Calculated properties

Crystal & Symmetry & Case & Method & Remark & Result \\
\hline
CNVZr & I4$_{1}$md & - & optB88-vdW & - & N(E) within ~0.2 eV of E$_{F}$ 0.610 states/eV per atom \\
MoScV$_{4}$ & F$\bar{4}$3m & cell parameters taken from ScMoCr$_{4}$ & r2SCAN+rVV10 & - & N(E) within ~0.2 eV of E$_{F}$ 1.650 states/eV per atom \\
Hf6CNO & P312 & -3% uniaxial strain along [1-100] & hybrid DFT (HSE06) & - & N(E) within ~0.2 eV of E$_{F}$ 0.475 states/eV per atom; ΔE vs. the undeformed cell 12.71 meV/atom; σ$_{uniaxial}$ (tensile > 0) -8.739 GPa \\
Cu$_{2}$GaLaTi & I$\bar{4}$m2 & - & hybrid DFT (HSE06) & - & N(E) within ~0.2 eV of E$_{F}$ 0.537 states/eV per atom; G$_{Hill}$ 33.77 GPa; polycrystalline Young's modulus (Hill) 89.56 GPa; elastic constant C$_{11}$ 121.0 GPa; elastic constant C$_{12}$ 75.61 GPa; elastic constant C$_{13}$ 66.60 GPa \\
Ca3Al4Sn2 & P-62m & - & r2SCAN+rVV10 & doubtful & N(E) within ~0.2 eV of E$_{F}$ 0.291 states/eV per atom \\
Ag$_{5}$Fe$_{4}$ & I4/mmm & cell parameters taken from Fe$_{4}$Pt$_{5}$ & DFT (r2SCAN) & - & N(E) within ~0.2 eV of E$_{F}$ 0.400 states/eV per atom; spin polarisation in the vicinity of the Fermi level -37.94 %; largest single-site spin moment (m$_{max}$) 2.884 μ_B \\
In$_{2}$NbRh$_{4}$Ta$_{3}$ & Amm2 & - & DFT (r2SCAN) & - & N(E) within ~0.2 eV of E$_{F}$ 0.706 states/eV per atom \\
PtV & P4/mmm & - & DFT (PBEsol) & doubtful: the average over energy may be far from the value at the Fermi level itself, and can even change the other way & N(E) within ~0.2 eV of E$_{F}$ 0.676 states/eV per atom \\